Calculated properties

Task: estimate the r2SCAN+rVV10 result for the (11-20) face of alpha-germanium monotelluride (R3m, No. 160) (terminated by a half-occupied layer of GeTe, with GeTe beneath).
Answer: surface relaxation Δz of the outer Te atoms (relative to the slab center, outward positive) -0.03 Å and surface relaxation Δz of the outer Ge atoms (relative to the slab center, outward positive) -0.33 Å

Q: What does DFT (r2SCAN) give for the (0001) face of HfZrN2 (P63/mmc, No. 194) (terminated by a half-occupied layer of Zr, with N beneath)?
A: The surface relaxation Δz of the outer Zr atoms (relative to the slab center, outward positive) is -0.25 Å.

Task: estimate the r2SCAN+rVV10 result for the (100) face of Rb2WS4 (rubidium tetrathiotungstate) (Pnma, No. 62) (S-terminated, with Rb beneath).
Answer: surface relaxation Δz of the outer S atoms (relative to the slab center, outward positive) -0.09 Å

Task: estimate the r2SCAN+rVV10 result for the (20-1) surface of Rb2GeS3 (C2/m) (ending in Rb over S).
Answer: surface relaxation Δz of the outer Rb atoms (relative to the slab center, outward positive) -0.40 Å

Task: estimate the r2SCAN+rVV10 result for the (20-1) face of Sb2S3 (antimony sulfide) (C2/m, No. 12) (Sb-terminated, with Sb and S beneath).
Answer: surface relaxation Δz of the outer Sb atoms (relative to the slab center, outward positive) -0.21 Å

Task: estimate the DFT (r2SCAN) result for the (110) face of Ti2NbBi (P4/mmm, No. 123) (Ti2NbBi-terminated, with Ti2NbBi beneath).
Answer: surface relaxation Δz of the outer Ti atoms (relative to the slab center, outward positive) -0.18 Å, surface relaxation Δz of the outer Nb atoms (relative to the slab center, outward positive) -0.18 Å and surface relaxation Δz of the outer Bi atoms (relative to the slab center, outward positive) 0.46 Å

Q: What does DFT (r2SCAN) give for the (100) face of HoCuS2 (Pnma, No. 62) (CuS-terminated, with Ho beneath)?
A: The surface relaxation Δz of the outer Cu atoms (relative to the slab center, outward positive) is -0.93 Å and the surface relaxation Δz of the outer S atoms (relative to the slab center, outward positive) is 0.24 Å.

Q: What does DFT (r2SCAN) give for the (110) face of Cu3Si (tricopper silicide) (Pm-3m, No. 221) (terminated by a half-occupied layer of CuSi, with 2 Cu beneath)?
A: The surface relaxation Δz of the outer Cu atoms (relative to the slab center, outward positive) is -0.11 Å and the surface relaxation Δz of the outer Si atoms (relative to the slab center, outward positive) is -0.20 Å.

Task: estimate the r2SCAN+rVV10 result for the (001) face of K2OsCOBr5 (Pnma, No. 62) (O-terminated, with Br, C, Br, Br and 2 K beneath).
Answer: surface relaxation Δz of the outer O atoms (relative to the slab center, outward positive) 0.09 Å

Q: What does r2SCAN+rVV10 give for the (001) surface of Mg(H2SO4)2(HSO4)2 (P21/c) (ending in O over HO (out of HO2), H (out of HO2), O, O, half a plane of S, HO, 2 O (out of HO2), O (out of HO2) and Mg)?
A: The surface relaxation Δz of the outer O atoms (relative to the slab center, outward positive) is 0.12 Å.

Task: estimate the DFT (r2SCAN) result for the (103) surface of CeIr2Si2 (I4/mmm) (ending in Ir over Si, pattern: 2 of 2 that end so).
Answer: surface relaxation Δz of the outer Ir atoms (relative to the slab center, outward positive) -0.40 Å

Task: estimate the r2SCAN+rVV10 result for the (111) face of C9H7BrCuN3O2 (P-1, No. 2) (CNH2Br-terminated, with CuC4N2H beneath).
Answer: surface relaxation Δz of the outer Br atoms (relative to the slab center, outward positive) 0.07 Å, surface relaxation Δz of the outer C atoms (relative to the slab center, outward positive) 0.33 Å and surface relaxation Δz of the outer N atoms (relative to the slab center, outward positive) 0.38 Å